Crystal	Symmetry	Case	Functional	Remark	Result
RuNiGeSi	P21	(100) surface, 9.3 Å film	GGA-PBEsol	-	D(E) averaged from about 0.2 eV below to about 0.2 eV above E_F 0.601 states/eV per atom
AgInTiS3	-	slab cut parallel to the (010) plane, ~8 Å thick, indexed on the ordered crystal's axes, outermost In replaced by Hg	GGA-PBEsol	-	D(E) averaged from about 0.2 eV below to about 0.2 eV above E_F 0.348 states/eV per atom
MgScCu2	-	slab cut parallel to the (10-10) plane, ~11 Å thick, indexed on the ordered crystal's axes, outermost Cu replaced by Pd	HSE	-	D(E) averaged from about 0.2 eV below to about 0.2 eV above E_F 0.497 states/eV per atom
Ti4RuPd	P4/mmm, no. 123	-	MVS	-	D(E) averaged from about 0.2 eV below to about 0.2 eV above E_F 0.662 states/eV per atom
NiZn2Al6	P-62m	(10-10) surface, 6.0 Å film	LDA	-	D(E) averaged from about 0.2 eV below to about 0.2 eV above E_F 0.376 states/eV per atom
TaMo3C2N2	P-6m2	(11-20) surface, 7.2 Å film	TM	-	D(E) averaged from about 0.2 eV below to about 0.2 eV above E_F 0.477 states/eV per atom
La4RuIr(1 0 0) slab	Cmmm, no. 65	film thickness 18.8 Å	LDA	-	D(E) averaged from about 0.2 eV below to about 0.2 eV above E_F 0.701 states/eV per atom
V2MoMn(1 1 0) slab	Fm-3m, no. 225	film thickness 10.4 Å	r²SCAN	-	D(E) averaged from about 0.2 eV below to about 0.2 eV above E_F 0.865 states/eV per atom
ScPd6Ga2(1 1 0) slab	C2/m, no. 12	film thickness 7.7 Å	r2SCAN+D3(BJ)	-	D(E) averaged from about 0.2 eV below to about 0.2 eV above E_F 0.489 states/eV per atom
TaW2Mo(1 1 0) slab	F-43m, no. 216	film thickness 6.7 Å	GGA-PBEsol	-	D(E) averaged from about 0.2 eV below to about 0.2 eV above E_F 1.019 states/eV per atom
CrIr	P4/mmm, no. 123	-	r²SCAN	-	D(E) averaged from about 0.2 eV below to about 0.2 eV above E_F 0.832 states/eV per atom; average v_F 4.521 10⁵ m/s
Ir2Co5	R-3m	(11-20) surface, 3.9 Å film	r²SCAN	-	D(E) averaged from about 0.2 eV below to about 0.2 eV above E_F 1.077 states/eV per atom; spin polarization near E_F -64.30 %; maximum local spin moment 2.096 μB
WPtNi2	I-4m2	-	r²SCAN	-	D(E) averaged from about 0.2 eV below to about 0.2 eV above E_F 0.623 states/eV per atom; average v_F 3.324 10⁵ m/s
YZrCo2(1 1 0) slab	P4/mmm, no. 123	film thickness 6.8 Å	HSE12s	-	D(E) averaged from about 0.2 eV below to about 0.2 eV above E_F 0.528 states/eV per atom; spin polarization near E_F -3.87 %
ScNi	-	(110) film, about 9 Å thick, with Pd for the outermost Ni	r²SCAN	-	D(E) averaged from about 0.2 eV below to about 0.2 eV above E_F 0.624 states/eV per atom
Y3Sb2Se(11-20) slab	P-3m1, no. 164	film thickness 6.4 Å	r²SCAN	-	D(E) averaged from about 0.2 eV below to about 0.2 eV above E_F 0.451 states/eV per atom
ScZnIn	P-62m	(10-10) surface, 13.1 Å film	HSE	-	D(E) averaged from about 0.2 eV below to about 0.2 eV above E_F 0.473 states/eV per atom
RuRh2Co(1 1 0) slab	P4/mmm, no. 123	film thickness 3.7 Å	PBEsol+SOC	-	D(E) averaged from about 0.2 eV below to about 0.2 eV above E_F 1.545 states/eV per atom; maximum local spin moment 1.845 μB; maximum absolute local orbital moment 0.129 μB
Ta2WCu(1 1 0) slab	P4/mmm, no. 123	film thickness 6.9 Å	HSE	-	D(E) averaged from about 0.2 eV below to about 0.2 eV above E_F 0.606 states/eV per atom
ordered PtGe0.5Sn0.5(1 0 0) slab	Pmmn, no. 59	film thickness 11.9 Å	r2SCAN+rVV10	doubtful	D(E) averaged from about 0.2 eV below to about 0.2 eV above E_F 0.332 states/eV per atom
Ir4Zn5(1 1 0) slab	I4/mmm, no. 139	film thickness 16.9 Å	GGA-PBEsol	-	D(E) averaged from about 0.2 eV below to about 0.2 eV above E_F 0.760 states/eV per atom
TaNb2W2Mo(0 1 0) slab	Amm2, no. 38	film thickness 9.0 Å	r2SCAN+SOC	-	D(E) averaged from about 0.2 eV below to about 0.2 eV above E_F 0.821 states/eV per atom
Y4Ag	I4/mmm	-	SOGGA	-	D(E) averaged from about 0.2 eV below to about 0.2 eV above E_F 1.506 states/eV per atom
Ca3IrAl3Si2	P-62m	(10-10) surface, 11.8 Å film	rMS-RPBEl	-	D(E) averaged from about 0.2 eV below to about 0.2 eV above E_F 0.575 states/eV per atom
MnNi3	R-3m	(0001) surface, 10.1 Å film	GGA-PBEsol	-	D(E) averaged from about 0.2 eV below to about 0.2 eV above E_F 1.377 states/eV per atom; spin polarization near E_F -14.73 %; maximum local spin moment 3.410 μB
Ti2Co2NiSi4	P-3m1, no. 164	-	OFR2	-	D(E) averaged from about 0.2 eV below to about 0.2 eV above E_F 0.500 states/eV per atom
ScCu2Al(1 1 0) slab	Fm-3m, no. 225	film thickness 8.7 Å	HSE	-	D(E) averaged from about 0.2 eV below to about 0.2 eV above E_F 0.360 states/eV per atom
Mg5Rh6Cu(0 0 1) slab	Immm, no. 71	film thickness 6.5 Å	r²SCAN	-	D(E) averaged from about 0.2 eV below to about 0.2 eV above E_F 1.139 states/eV per atom
CaAuIn(1 0 0) slab	Pnma, no. 62	film thickness 10.9 Å	v2-sregTM	-	D(E) averaged from about 0.2 eV below to about 0.2 eV above E_F 0.515 states/eV per atom
YCu2As2	P-3m1	-	N12	-	D(E) averaged from about 0.2 eV below to about 0.2 eV above E_F 0.446 states/eV per atom
WNi2(10-10) slab	P6/mmm, no. 191	film thickness 3.5 Å	r²SCAN	-	D(E) averaged from about 0.2 eV below to about 0.2 eV above E_F 0.870 states/eV per atom; spin polarization near E_F -36.84 %; maximum local spin moment 0.744 μB
Co4NiIn5	P4/mmm, no. 123	-	r²SCAN	-	D(E) averaged from about 0.2 eV below to about 0.2 eV above E_F 0.537 states/eV per atom; spin polarization near E_F -25.88 %; maximum local spin moment 1.046 μB